According to DFT (PBEsol), Fr2ZnF4 (space group I4/mmm) has a C33 of 38.63 GPa, a C44 of 8.41 GPa, a Poisson's ratio (Voigt–Reuss–Hill average) of 0.304, a longitudinal wave speed c$_L$ in a polycrystal of 2.578 km/s, a polycrystalline shear wave velocity of 1.369 km/s and an elastic-constant Debye temperature T$_D$ of 168.9 K.
At the DFT (PBEsol) level, BaMg$_2$As$_2$ (space group I4/mmm, no. 139) shows a C33 of 68.37 GPa, a C44 of 14.40 GPa, a Poisson's ratio (Voigt–Reuss–Hill average) of 0.273, a longitudinal wave speed c$_L$ in a polycrystal of 4.139 km/s, a polycrystalline shear wave velocity of 2.312 km/s and an elastic-constant Debye temperature T$_D$ of 261.8 K.
At the rVV10 level, Nb2W2O11 (space group R-3m) shows a C33 of 39.80 GPa, a C44 of 18.63 GPa and a Poisson's ratio (Voigt–Reuss–Hill average) of 0.300.
According to DFT (PBEsol), Y$_3$CuZn$_2$ (space group P$\bar{3}$m1, no. 164) has a C33 of 124.5 GPa, a C44 of 31.10 GPa, a ħω_p (directional average) of 3.144 eV, a basal-plane Drude plasma energy ħω_p of 3.349 eV, an intraband plasma energy for polarisation parallel to the c axis of 2.686 eV and a direction-averaged ρλ of 17.44 10⁻¹⁶ Ω m².
At the DFT (PBEsol) level, CdHg$_4$Zn$_3$S$_8$ (space group R3m, no. 160) shows a C33 of 118.0 GPa, a C44 of 18.08 GPa, a Poisson's ratio (Voigt–Reuss–Hill average) of 0.359, a longitudinal wave speed c$_L$ in a polycrystal of 3.847 km/s, a polycrystalline shear wave velocity of 1.806 km/s and an elastic-constant Debye temperature T$_D$ of 213.3 K.
According to DFT (r2SCAN), YRh$_3$P (space group I4mm, no. 107) has a C33 of 257.9 GPa, a C44 of 52.75 GPa, a Poisson's ratio (Voigt–Reuss–Hill average) of 0.355, a longitudinal wave speed c$_L$ in a polycrystal of 5.451 km/s, a polycrystalline shear wave velocity of 2.581 km/s and an elastic-constant Debye temperature T$_D$ of 340.8 K.
At the DFT (PBEsol) level, Ta$_3$MoV$_2$C$_6$ (space group P4mm, no. 99) shows a C33 of 728.1 GPa, a C44 of 168.3 GPa, a Poisson's ratio (Voigt–Reuss–Hill average) of 0.235, a longitudinal wave speed c$_L$ in a polycrystal of 7.483 km/s, a polycrystalline shear wave velocity of 4.403 km/s and an elastic-constant Debye temperature T$_D$ of 670.3 K.
According to DFT (PBEsol), InB$_3$P$_3$Sb (space group P3m1, no. 156) has a C33 of 280.2 GPa, a C44 of 58.85 GPa, a Poisson's ratio (Voigt–Reuss–Hill average) of 0.263, a H$_V$ (empirical estimate) of 9.283 GPa, a longitudinal wave speed c$_L$ in a polycrystal of 6.364 km/s and a polycrystalline shear wave velocity of 3.611 km/s.
At the DFT (PBEsol) level, ZnHfBi (space group P4/nmm, no. 129) shows a C33 of 136.0 GPa, a C44 of 39.17 GPa, a Poisson's ratio (Voigt–Reuss–Hill average) of 0.286, a longitudinal wave speed c$_L$ in a polycrystal of 3.339 km/s, a polycrystalline shear wave velocity of 1.829 km/s and an elastic-constant Debye temperature T$_D$ of 217.7 K.
According to DFT (PBEsol), Ti$_3$Cu$_4$Ge$_2$ (space group P$\bar{6}$2m, no. 189) has a C33 of 221.3 GPa, a C44 of 101.9 GPa, a Poisson's ratio (Voigt–Reuss–Hill average) of 0.281, a longitudinal wave speed c$_L$ in a polycrystal of 5.995 km/s, a polycrystalline shear wave velocity of 3.306 km/s and an elastic-constant Debye temperature T$_D$ of 457.8 K.
At the DFT (PBEsol) level, Ti$_5$VAl$_2$C$_4$ (space group P3m1, no. 156) shows a C33 of 319.5 GPa, a C44 of 138.1 GPa, a Poisson's ratio (Voigt–Reuss–Hill average) of 0.187, a longitudinal wave speed c$_L$ in a polycrystal of 8.929 km/s, a polycrystalline shear wave velocity of 5.539 km/s and an elastic-constant Debye temperature T$_D$ of 791.6 K.
According to HISS, Pt4Cu (space group I4/m) has a C33 of 315.4 GPa, a C44 of 117.2 GPa, a Poisson's ratio (Voigt–Reuss–Hill average) of 0.365, a longitudinal wave speed c$_L$ in a polycrystal of 4.204 km/s, a polycrystalline shear wave velocity of 1.937 km/s and an elastic-constant Debye temperature T$_D$ of 266.5 K.
According to DFT (PBEsol), Pd$_2$Ga$_3$ (space group P$\bar{3}$m1, no. 164) has a C33 of 217.6 GPa, a C44 of 38.09 GPa, a Poisson's ratio (Voigt–Reuss–Hill average) of 0.340, a longitudinal wave speed c$_L$ in a polycrystal of 4.550 km/s, a polycrystalline shear wave velocity of 2.243 km/s and an elastic-constant Debye temperature T$_D$ of 297.1 K.
According to DFT (PBEsol), Ti$_3$Mo$_4$ (space group R3m, no. 160) has a C33 of 295.4 GPa, a C44 of 69.52 GPa, a Poisson's ratio (Voigt–Reuss–Hill average) of 0.354, a longitudinal wave speed c$_L$ in a polycrystal of 5.906 km/s, a polycrystalline shear wave velocity of 2.804 km/s and an elastic-constant Debye temperature T$_D$ of 377.4 K.
According to DFT (PBEsol), NbHfSc2O (space group P4/mmm) has a C33 of 203.6 GPa, a C44 of 91.34 GPa, a Poisson's ratio (Voigt–Reuss–Hill average) of 0.272, a longitudinal wave speed c$_L$ in a polycrystal of 5.510 km/s, a polycrystalline shear wave velocity of 3.085 km/s and an elastic-constant Debye temperature T$_D$ of 399.6 K.
At the DFT (PBEsol) level, AgAu$_5$TaNbS$_8$ (space group P$\bar{4}$m2, no. 115) shows a C33 of 76.79 GPa, a C44 of 13.41 GPa, an ω$_{max}$(Γ) of the simulation cell of 382.0 cm^-1, a formation energy referenced to the P$\bar{4}$m2 phases of Ag$_6$TaNbS$_8$ and Au$_6$TaNbS$_8$ of 1.248 meV per atom, a Poisson's ratio (Voigt–Reuss–Hill average) of 0.285 and a longitudinal wave speed c$_L$ in a polycrystal of 3.152 km/s.